{"compound": "tetragonal sodium cadmium indium sulfide NaCd₂InS₄", "space_group": "I-42m", "system": "(100) face, 12.1 Å thick layer", "method": "DFT-LDA", "calculated direct gap Eg,dir [eV]": 1.172}
{"compound": "Sn2SSe3", "space_group": "Cm", "system": "sheet, 2 layers", "method": "HSE06+D3", "calculated direct gap Eg,dir [eV]": 1.689}
{"compound": "tetragonal TiWRu₃CoNi₂", "space_group": "P-4m2", "method": "DFT-LDA", "D(E) averaged from about 0.4 eV below to about 0.4 eV above EF [states/eV per atom]": 0.943}
{"compound": "monoclinic ordered Sn₀.₃₇₅Ge₀.₆₂₅Se₀.₂₅Te₀.₇₅", "space_group": "Cm", "method": "HSE", "calculated widest band gap in the vicinity of the Fermi level [eV]": 0.457, "calculated ε(lowest unoccupied) − ε(highest occupied) [eV]": 0.457}
{"compound": "monoclinic SrCaAg intermetallic", "space_group": "C2/m", "system": "(110) face, 4.0 Å thick layer", "method": "DFT-LDA", "remark": "doubtful: it includes the strain energy of another functional's geometry", "surface energy σ [J/m^2]": 0.91}
{"compound": "tetragonal Rh₃NiGa₂ intermetallic", "space_group": "P4/mmm", "system": "Sn_Ga center, 1 out of 8", "method": "HSE12", "D(E) averaged from about 0.4 eV below to about 0.4 eV above EF [states/eV per atom]": 0.202, "electron spin polarization in an energy window around EF [%]": -30.87, "net spin magnetisation per cell [μ_B]": 6.91, "largest local spin magnetic moment μ_spin [μ_B]": 1.462}
{"compound": "monoclinic strontium arsenide SrAs₃", "space_group": "C2/m", "method": "GGA-PBEsol", "D(E) averaged from about 0.4 eV below to about 0.4 eV above EF [states/eV per atom]": 0.159}
{"compound": "ZnAl2Se3Te", "space_group": "P1", "system": "Ag substituting for Zn, 1 in 5", "method": "rMS-RPBEl", "net spin magnetisation per cell [μ_B]": 0.998, "largest local spin magnetic moment μ_spin [μ_B]": 0.245}
{"compound": "Ti3WRu4", "space_group": "R-3m", "system": "(11-20) surface, 4.3 Å film", "method": "r²SCAN", "D(E) averaged from about 0.2 eV below to about 0.2 eV above EF [states/eV per atom]": 0.746}
{"compound": "monoclinic cobalt nickel indium antimonide CoNiInSb", "space_group": "P2₁", "method": "r²SCAN+rVV10", "formation energy per atom [eV per atom]": 0.13}
{"compound": "tetragonal K₂TeBr₄I₂", "space_group": "I4/m", "system": "Bi_Te center, 1 out of 4", "method": "GGA-PBEsol", "energy of substitution [eV]": -0.35}
{"compound": "cristobalite-type GeO₂", "space_group": "P4₁2₁2", "system": "Ag_Ge center, 1 out of 8", "method": "TM", "remark": "doubtful: it includes the strain energy of another functional's geometry", "energy of substitution [eV]": 7.71}
{"compound": "monoclinic Pd₂Cu₂Sn intermetallic", "space_group": "C2/m", "system": "(110) face, 10.1 Å thick layer", "method": "MACE-MPA-0 (machine-learned potential)", "surface energy σ [J/m^2]": 1.26}
{"compound": "tetragonal Ir₅CuAl₄ intermetallic", "space_group": "P4/mmm", "method": "r²SCAN", "cell volume per atom [Å³/atom]": 13.3}
{"compound": "B1 ScAs", "system": "(001) face, 8.1 Å thick layer", "method": "r²SCAN", "avg. NN distance rNN [angstrom]": 2.690, "slab thickness between the outermost nuclei [angstrom]": 5.623, "minimum distance between any two atoms [angstrom]": 2.638}
{"compound": "A15 V₃Ir", "space_group": "Pm-3n", "method": "HISS", "D(E) averaged from about 0.4 eV below to about 0.4 eV above EF [states/eV per atom]": 0.355}
{"compound": "monoclinic magnesium silver silicide Mg₇AgSi₄", "space_group": "Cm", "system": "middle pair", "method": "HSE", "D(E) averaged from about 0.4 eV below to about 0.4 eV above EF [states/eV per atom]": 0.236}
{"compound": "monoclinic PbGeSe₃", "space_group": "P2/m", "method": "r²SCAN+rVV10", "remark": "doubtful: it includes the strain energy of another functional's geometry", "formation energy per atom [eV per atom]": -0.23}
{"compound": "La3Pt2NiIn3", "space_group": "P31m", "system": "neutral Pt vacancy, 27-atom cell", "method": "SG4", "D(E) averaged from about 0.4 eV below to about 0.4 eV above EF [states/eV per atom]": 0.722}
{"compound": "GaAl3As4", "space_group": "I-42m", "method": "HSE", "calculated widest band gap in the vicinity of the Fermi level [eV]": 2.110, "calculated ε(lowest unoccupied) − ε(highest occupied) [eV]": 2.110, "experiment": "Ga0.25Al0.75As (alloy, F-43m): band gap = 2.0 eV (300 K, indirect, Schottky barrier photoresponse)"}
{"compound": "monoclinic Cs₃PSe₂S", "space_group": "Cm", "method": "WC", "calculated band gap Eg [eV]": 2.28}
{"compound": "lanthanum indium antimonide La₆In₂Sb", "system": "slab cut parallel to the (10-10) plane, ≈8-Å-thick layer, indices in the ordered crystal's lattice basis", "method": "AM05", "D(E) averaged from about 0.2 eV below to about 0.2 eV above EF [states/eV per atom]": 1.685}
{"compound": "CuSO₄", "system": "neutral V_O center (2-fold site) in a sheet, 24-atom host supercell", "method": "DFT-LDA", "remark": "doubtful", "valence band maximum below the vacuum level [eV]": 7.23}
{"compound": "monoclinic Au₅Cu₄Ga₂ intermetallic", "space_group": "C2/m", "system": "(001) face, 9.6 Å thick layer", "method": "r²SCAN+D4+SOC", "remark": "doubtful: it includes the strain energy of another functional's geometry", "surface energy σ [J/m^2]": 1.13}
{"compound": "monoclinic MgZn₂Se₂Te", "space_group": "Cm", "system": "(010) face, 6.2 Å thick layer", "method": "HSE", "avg. NN distance rNN [angstrom]": 2.470, "slab thickness between the outermost nuclei [angstrom]": 4.677, "minimum distance between any two atoms [angstrom]": 2.389}
{"compound": "rhombohedral lithium titanium oxide LiTi₃O₆", "space_group": "R3", "system": "neutral V_Li center, 40-atom simulation cell, with respect to the elemental phases", "method": "r²SCAN", "formation energy E_f [eV]": 2.24}
{"compound": "K3NaO2", "space_group": "P-3m1", "method": "GGA-PBEsol", "remark": "doubtful", "cell volume per atom [Å³/atom]": 26.8}
{"compound": "orthorhombic ScSCl", "space_group": "Pmmn", "system": "2D sheet, 1-layer slab", "method": "DFT-LDA", "electron affinity (EA) [eV]": 4.89}
{"compound": "monoclinic ordered MoSSe₀.₂₅Te₀.₇₅", "space_group": "Cm", "system": "neutral Te_Mo center (next to 4 S and 2 Te), 24-atom simulation cell, with respect to the elemental phases", "method": "MACE-MPA-0+D3(BJ) (machine-learned potential)", "formation energy E_f [eV]": 3.96}
{"compound": "tetragonal barium silver arsenide BaAg₄As₂", "space_group": "P4₂/mnm", "system": "S_As center, 1 out of 8", "method": "r²SCAN", "lattice constant a [angstrom]": 8.302, "c-axis length [angstrom]": 4.370, "average of the 6 shortest interatomic distances from the doping site [angstrom]": 2.847, "ΔV_atom/V_atom [%]": -0.128}
{"compound": "tetragonal Y₄Ag₃Zn intermetallic", "space_group": "P4/mmm", "system": "(110) face, 12.6 Å thick layer", "method": "GGA-PBEsol", "workfunction [eV]": 3.40}
{"compound": "Pu2BiSb", "space_group": "P4/mmm", "method": "HSE", "remark": "doubtful: it includes the strain energy of another functional's geometry", "enthalpy of mixing ΔH_mix from the Fm-3m end members PuBi and PuSb [meV per atom]": -124.7}